1. ordered Ge$_{0.1875}$Si$_{0.8125}$ [#6], (001) in-plane biaxial strain of +0.75%: PBE longest distance from Ge to its first shell of neighbours 2.436 Å, strain normal to the (001) plane -0.285 %
2. Rb2GeS3 [C2/m], +3% biaxial strain in the (001) plane: PBEsol longest distance from Ge to its first shell of neighbours 2.305 Å, strain normal to the (001) plane -1.697 %
3. SnGe$_{2}$SeTe$_{2}$ [#44], (001) in-plane biaxial strain of +1.2%: PBE longest distance from Ge to its first shell of neighbours 3.329 Å, strain normal to the (001) plane -0.837 %
4. Ge$_{3}$SO$_{6}$ [#63], at p = 1 GPa: rev-vdW-DF2 longest distance from Ge to its first shell of neighbours 2.244 Å, change in volume -2.403 %
5. ordered Sn$_{0.4}$Ge$_{0.6}$ [#8], (001) in-plane biaxial strain of +1.5%: r2SCAN longest distance from Ge to its first shell of neighbours 2.716 Å, strain normal to the (001) plane -0.963 %
6. ordered NiGe$_{0.5}$Si$_{0.5}$ [#11], uniaxial strain ∥ [100]: +2.4%: PBEsol longest distance from Ge to its first shell of neighbours 2.788 Å, mean transverse strain -0.872 %
7. GeF2 [Pnma]: PBE+D3(BJ) longest distance from Ge to its first shell of neighbours 1.992 Å
8. Ge$_{5}$Si$_{7}$ [#8], (001) in-plane biaxial strain of -1%: PBEsol longest distance from Ge to its first shell of neighbours 2.447 Å
9. ordered GeS$_{0.25}$Te$_{0.75}$ [#6], (001) in-plane biaxial strain of +1.5%: rev-vdW-DF2 (remark: doubtful) longest distance from Ge to its first shell of neighbours 3.310 Å
10. ordered Ge$_{0.5}$Si$_{0.5}$O$_{2}$ [#13], (001) in-plane biaxial strain of -1%: PBE longest distance from Ge to its first shell of neighbours 1.956 Å, strain normal to the (001) plane 0.606 %
11. IrNiGe2 [Pmn21], +2% biaxial strain in the (001) plane: PBEsol longest distance from Ge to its first shell of neighbours 2.565 Å, strain normal to the (001) plane -2.325 %
12. Ni$_{2}$PdRuGe$_{4}$ [#6], (001) in-plane biaxial strain of +0.5%: r2SCAN longest distance from Ge to its first shell of neighbours 2.884 Å, strain normal to the (001) plane -0.507 %
13. Co8Si3Ge [Pm], +1% biaxial strain in the (001) plane: PBE longest distance from Ge to its first shell of neighbours 2.640 Å, strain normal to the (001) plane -0.827 %
14. ZrGeSi [#15], uniaxial strain ∥ [001]: -3.6%: PBEsol longest distance from Ge to its first shell of neighbours 3.484 Å, mean transverse strain 0.777 %
15. Pb4C3Ge [Amm2]: PBEsol longest distance from Ge to its first shell of neighbours 2.601 Å
16. ordered Sn$_{0.5}$Ge$_{0.5}$S$_{0.25}$Se$_{0.75}$ [#6], uniaxial strain ∥ [100]: +2.4%: rev-vdW-DF2 longest distance from Ge to its first shell of neighbours 2.636 Å, mean transverse strain -0.683 %